r2SCAN predicts that the point defect V_Pt^× in Zr2PtGa2 (space group P4/mbm, no. 127) (30-atom supercell, elemental reference states) has a defect formation energy of 4.1 eV.
PBEsol predicts that Nb3PdS6 (space group R-3, no. 148) (remark: without LO-TO splitting) has a top optical phonon of 375 cm-1.
r2SCAN+SOC predicts that CuSn4 (space group P4/nbm, no. 125) has a volume of 24 Å³/atom.
r2SCAN gives the point defect V_Bi^× in La2Pd2Bi (space group P4/mbm, no. 127) (30-site supercell) a density of states within about 0.4 eV of the Fermi level of 0.575 states/eV per atom.